Within r2SCAN, the Fe3Co7(3 1 0) surface (C2/m, monoclinic) is found to have an E_surf of 2.69 J/m². Within r2SCAN, the Na2HgGeTe4(1 1 2) surface (I-4, tetragonal) is found to have an E_surf of 0.24 J/m². the anti-bixbyite trimagnesium diphosphide(1 1 0) surface was studied in r2SCAN+rVV10, where its E_surf equals 0.95 J/m². Within PBEsol, the (100) surface of Ti2ZnIn (P4/mmm) is found to have an E_surf of 1.68 J/m². Within r2SCAN, the ScHf5Si4(1 3 1) surface (Amm2, orthorhombic) is found to have an E_surf of 1.98 J/m². Within r2SCAN, the Ta3Be2(0 0 1) surface (P4/mbm, tetragonal) is found to have an E_surf of 3.10 J/m². Within r2SCAN, the (331) surface of Ba2TbWO6 (Fm-3m) is found to have an E_surf of 1.27 J/m². the lithium trivanadate(1 0 -3) surface (P21/m, monoclinic) was studied in r2SCAN, where its E_surf equals 0.43 J/m². Within r2SCAN, the Hf2Cr2C3(1 0 1) surface (C2/m, monoclinic) is found to have an E_surf of 2.13 J/m². the Y2Ni4AlSi3(1 0 4) surface (P-4m2, tetragonal) (spin-unpolarized) was studied in PBEsol, where its E_surf equals 1.96 J/m². Within r2SCAN, the Rh2TaGa(2 1 3) surface (I4/mmm, tetragonal) is found to have an E_surf of 2.27 J/m². the Bi2AlSe2BrCl4(1 0 1) surface (P-1, triclinic) was studied in r2SCAN+rVV10, where its E_surf equals 0.19 J/m². the SrYScTe4(1 0 0) surface (Pnma, orthorhombic) was studied in r2SCAN, where its E_surf equals 0.37 J/m². Within r2SCAN, the tribarium silicate(1 1 2) surface (I4/mcm, tetragonal) is found to have an E_surf of 0.78 J/m². Within r2SCAN+U, the chromium(III) tetraphosphate(1 1 0) surface (P21/c, monoclinic) is found to have an E_surf of 1.03 J/m². Within PBEsol, the LiY6Ni2(1 0 0) surface (Immm, orthorhombic) (spin-unpolarized) is found to have an E_surf of 1.03 J/m². the Hf3SiO8(3 1 0) surface (P-43m, cubic) was studied in r2SCAN, where its E_surf equals 1.65 J/m². the Zr3GaO(0 1 0) surface (Cmcm, orthorhombic) was studied in r2SCAN, where its E_surf equals 1.62 J/m². the Sr2Ni5Zn5(0 0 1) surface (Pmmm, orthorhombic) (spin-unpolarized) was studied in r2SCAN, where its E_surf equals 1.02 J/m². Within r2SCAN, the YZrB4(0001) surface (P6/mmm, hexagonal) is found to have an E_surf of 2.84 J/m². Within r2SCAN+rVV10, the Hg5Pb(1 0 0) surface (Pmmn, orthorhombic) is found to have an E_surf of 0.51 J/m². the Ti4SnN3(10-12) surface (P63/mmc, hexagonal) was studied in r2SCAN, where its E_surf equals 1.62 J/m². Within r2SCAN, the Hf5O2N5(3 1 -3) surface (C2/m, monoclinic) is found to have an E_surf of 1.82 J/m². The (10-10) surface of D019 Mn3Ga (P63/mmc) was studied in r2SCAN, where its E_surf equals 1.32 J/m². The (310) surface of LiSn (Fd-3m) was studied in r2SCAN+rVV10 (remark: perhaps lowered by a distortion), where its E_surf equals 0.25 J/m². Within r2SCAN, the B31 nickel monosilicide(1 1 1) surface (spin-unpolarized) is found to have an E_surf of 1.81 J/m². the Nb4GaC2(1 3 0) surface (Cmcm, orthorhombic) was studied in r2SCAN, where its E_surf equals 2.08 J/m². the La2MgNi9(11-26) surface (R3m, rhombohedral) was studied in r2SCAN, where its E_surf equals 1.60 J/m². Within r2SCAN, the Ta4CN(0001) surface (P-3m1, trigonal) is found to have an E_surf of 2.50 J/m². Within r2SCAN, the Nb2OsB2(1 1 1) surface (P4/mnc, tetragonal) is found to have an E_surf of 3.06 J/m². the Sc5Co2(3 0 -1) surface (C2/c, monoclinic) (spin-unpolarized) was studied in r2SCAN, where its E_surf equals 1.37 J/m². Within r2SCAN+rVV10, the (010) surface of HgGeS (Pmmn) (remark: perhaps lowered by a distortion) is found to have an E_surf of 0.29 J/m².